formula & symmetry & case & theory & outer atoms move out from slab middle (Al) [Å] & outer atoms move out from slab middle (O) [Å] \\
\hline
AlTi$_2$O$_5$ & No. 63 & (001)-oriented surface, terminated by a half layer of AlO over O & r²SCAN & -0.26 & 0.02 \\